Task: estimate the PET-OMat-S (machine-learned potential) result for CaLaAgSeTe2 (space group Cmcm).
Answer: E_f -1.31 eV per atom

Q: What does MACE-MPA-0 (machine-learned potential) give for KZn₄Sb₃ (potassium zinc antimonide) (space group P4/mmm)?
A: The E_f is -0.15 eV per atom.

Task: estimate the AM05 result for Cu2IrZn (space group P4/mmm) (remark: doubtful: it includes the strain energy of another functional's geometry).
Answer: E_f -0.07 eV per atom

Q: What does PBEsol give for the Sr-Pt-Ga compound SrPt₃Ga₂ (space group P6/mmm)?
A: The E_f is -0.87 eV per atom.

Task: estimate the MACE-MPA-0 (machine-learned potential) result for CdSiPBi (space group I212121) (remark: doubtful: it relaxed to a cell whose proportions differ from the given one's by over 8%).
Answer: E_f 0.07 eV per atom

Task: estimate the PBEsol result for NaCaP (sodium calcium phosphide) (space group P-62m).
Answer: E_f -0.80 eV per atom

Task: estimate the rMS-RPBEl result for La₃As₂Bi (space group P-3m1) (remark: doubtful: it includes the strain energy of another functional's geometry).
Answer: E_f -1.43 eV per atom

Q: What does HSE06 give for the Hf-Ta-Ni compound HfTaNi₆ (space group P-6m2)?
A: The E_f is -0.38 eV per atom.

Task: estimate the LDA result for the Nb-Pt compound Nb₃Pt₂ (space group I4/mmm) (remark: doubtful: it includes the strain energy of another functional's geometry).
Answer: E_f -0.53 eV per atom

Task: estimate the PBEsol result for MgPd2In3 (space group P6/mmm).
Answer: E_f -0.22 eV per atom

Q: What does r2SCAN give for CuGa₃As₂Se₂ (space group P-4m2)?
A: The E_f is -0.51 eV per atom.

Q: What does r2SCAN give for In₂Ga₂TiN₅ (indium gallium titanium nitride) (space group R3m)?
A: The E_f is -0.49 eV per atom.

Task: estimate the r2SCAN result for AlGe (space group Cm).
Answer: E_f 0.09 eV per atom

Task: estimate the PBEsol result for Al₄Sb₃As (space group P2₁).
Answer: E_f -0.09 eV per atom

Q: What does HSE06 give for Sr₂AlFeO₆ (strontium aluminum iron oxide) (space group Fm-3m) (remark: not the ground state)?
A: The E_f is -2.33 eV per atom.

Q: What does OFR2 give for TaWV₂Ge₂ (tantalum tungsten vanadium germanide) (space group P4mm)?
A: The E_f is -0.17 eV per atom.